r2SCAN0 gives Ni3S2 [R32] a Ni spin magnetic moment m_s of 1.24 μB. optB86b-vdW predicts that spinel trinickel tetrasulfide has a Ni spin magnetic moment m_s of 0.00 μB. optB86b-vdW predicts that rhombohedral nickel(II) sulfide has a Ni spin magnetic moment m_s of 0.00 μB. As measured, NiS (nickel arsenide structure, P63/mmc) has an ordered moment of 1.7 μB (for Ni, low-temperature antiferromagnetic phase).